Calculated properties

According to rVV10, HfNbSeTe3 (space group Pm) has a mean density of states in a window of roughly ±0.2 eV centred on E<sub>F</sub> of 0.564 states/eV per atom, a G<sub>H</sub> of 21.26 GPa, an aggregate Young's modulus Y (VRH) of 52.62 GPa and a polycrystalline Poisson's ratio ν (Hill average) of 0.237.
At the vdW-DF2 level, bcc Sn (space group Im-3m) (at 4.5 GPa) shows a mean density of states in a window of roughly ±0.2 eV centred on E<sub>F</sub> of 0.645 states/eV per atom and an average Fermi velocity of 12.93 10⁵ m/s.
According to optB88-vdW, Ca<sub>2</sub>S<sub>2</sub>SeTe (space group Pmm2) has a mean density of states in a window of roughly ±0.2 eV centred on E<sub>F</sub> of 0.370 states/eV per atom.
According to PBEsol, Pd<sub>5</sub>Zn<sub>3</sub> (space group Cmmm) (ε<sub>biax</sub> = +1.5% in the (010) plane) has a mean density of states in a window of roughly ±0.2 eV centred on E<sub>F</sub> of 0.382 states/eV per atom, a total energy per atom referenced to zero strain of 3.846 meV/atom and an average in-plane normal stress (+ tensile, − compressive) of 2.922 GPa.
According to r2SCAN, AgAl<sub>5</sub>Cu<sub>2</sub> (space group Cm) has a mean density of states in a window of roughly ±0.2 eV centred on E<sub>F</sub> of 0.278 states/eV per atom.
At the PBEsol+SOC level, Fe<sub>2</sub>Ir<sub>5</sub>Ni<sub>2</sub>Si (space group P4/mmm) shows a mean density of states in a window of roughly ±0.2 eV centred on E<sub>F</sub> of 1.147 states/eV per atom.
At the r2SCAN level, AlRh<sub>4</sub>Ti<sub>5</sub> (space group P4/mmm) (in the unit cell of Ti<sub>5</sub>Mo<sub>4</sub>Al) shows a mean density of states in a window of roughly ±0.2 eV centred on E<sub>F</sub> of 1.301 states/eV per atom.
At the PBEsol level, CuNi<sub>4</sub>Sn (space group C2/m) shows a mean density of states in a window of roughly ±0.2 eV centred on E<sub>F</sub> of 0.821 states/eV per atom.
According to HISS, PdPtSi<sub>2</sub> (space group Pmc2<sub>1</sub>) has a mean density of states in a window of roughly ±0.2 eV centred on E<sub>F</sub> of 0.216 states/eV per atom.
According to LDA (VWN), Co<sub>5</sub>Ir (space group P-62m) has a mean density of states in a window of roughly ±0.2 eV centred on E<sub>F</sub> of 1.379 states/eV per atom, a degree of spin polarisation around E<sub>F</sub> of 4.34 % and a maximum local spin moment of 1.613 Bohr magnetons.
At the r²SCAN-L level, NW<sub>3</sub> (space group P6<sub>3</sub>22) shows a mean density of states in a window of roughly ±0.2 eV centred on E<sub>F</sub> of 0.515 states/eV per atom.
According to PBEsol, LaEuMn2O6 (space group P4/mmm) (remark: doubtful: the average over energy may be far from the value at the Fermi level itself, and can even change the other way) has a mean density of states in a window of roughly ±0.2 eV centred on E<sub>F</sub> of 1.246 states/eV per atom.
According to PBEsol+SOC, SrFe2Se4 (space group I4/m) (+2.4% biaxial strain in the (001) plane) has a mean density of states in a window of roughly ±0.2 eV centred on E<sub>F</sub> of 0.716 states/eV per atom, a maximum local spin moment of 0.577 Bohr magnetons and a largest orbital moment magnitude on any atom of 0.059 Bohr magnetons.
According to AM05, Ru4CuAl5 (space group P4/mmm) (+3% uniaxial strain along [100], other dimensions held) has a mean density of states in a window of roughly ±0.2 eV centred on E<sub>F</sub> of 0.613 states/eV per atom.
According to HSE06, FeV<sub>6</sub>W (space group Amm2) (ε<sub>biax</sub> = -0.5% in the (001) plane) has a mean density of states in a window of roughly ±0.2 eV centred on E<sub>F</sub> of 0.720 states/eV per atom, a total energy per atom referenced to zero strain of 0.649 meV/atom and an average in-plane normal stress (+ tensile, − compressive) of -1.651 GPa.
At the TASK level, Hf<sub>3</sub>Te<sub>2</sub> (space group I4/mmm) (ε<sub>biax</sub> = +1.2% in the (001) plane) shows a mean density of states in a window of roughly ±0.2 eV centred on E<sub>F</sub> of 0.366 states/eV per atom.